Relaxed structures from a DFT study of these cases:
- solid Be4(NO3)6O; molecular crystal
- gaseous Be4(NO3)6O

They can include metastable forms, forms that only their symmetry keeps from distorting, and reference structures, such as a clean host or a free molecule. Many lattices were held, and may come from another functional.

The crystal (Be4(NO3)6O), relaxed in rev-vdW-DF2 with the lattice free:
{"group": "Pa-3", "cell": {"a": 13.931}, "sites": [["Be", "8c", 0.2011, 0.2011, 0.2011], ["Be", "24d", 0.1184, 0.7389, 0.2553], ["N", "24d", 0.0659, 0.5932, 0.6948], ["N", "24d", 0.1161, 0.1545, 0.6192], ["O", "8c", 0.2312, 0.7312, 0.7688], ["O", "24d", 0.0031, 0.5409, 0.666], ["O", "24d", 0.046, 0.6679, 0.7481], ["O", "24d", 0.0485, 0.1297, 0.571], ["O", "24d", 0.0772, 0.6741, 0.3446], ["O", "24d", 0.0957, 0.6796, 0.1563], ["O", "24d", 0.1118, 0.1515, 0.2592]]}
